Computed values

## ZrF$_4$ (bulk) (space group C2/c), etch reaction ZrF4(s) + 2 Hacac(g) → ZrF2(acac)2(g) + 2 HF(g)
RPBE//r²SCAN+rVV10 results
remark: only r2SCAN+rVV10 has a lab check's verdict
ΔE$_{rxn}$ per atom removed (overall reaction): 0.68 eV

## fluorinated monoclinic ZrO$_2$($\bar{1}$11) surface at a F coverage of 18.0 nm⁻², reaction Zr* + 4 F* + 3 HCl(g) → Zr vacancy + ZrFCl3(g) + 3 HF(g) at a top Zr atom (originally bonded to already come out onto the surface, 6.4 Å from its site, and has 6 F), restructured surface, 1.33 nm² supercell
ωB97M-V//r²SCAN+rVV10 results
remark: r2SCAN+rVV10 missed its lab check on which materials etch; the surface has many rebuilt forms, and lower ones may exist; the surface is metastable, as it has a lower form
ΔE$_{rxn}$ per atom removed (overall reaction): 3.19 eV